DFT results

Calculations on S$_3$O$_3$F$_8$ in P1, No. 1 with r2SCAN+D4 yield a calculated minimum direct band gap of 4.33 eV.